Calculated properties

revPBE gives Li2HfMoO6 (R3) (-0.8% biaxial strain in the (0001) plane) a strain energy of 1.238 meV/atom and a half-trace of the in-plane stress tensor (compression negative) of -2.148 GPa.
MACE-MPA-0 (machine-learned potential) gives ordered Si₂.₅Ge₀.₅C₂ (I4̄m2) (+1.5% uniaxial strain along [001], other dimensions held) a strain energy of 2.227 meV/atom and a uniaxial normal stress (compression negative) of 3.797 GPa.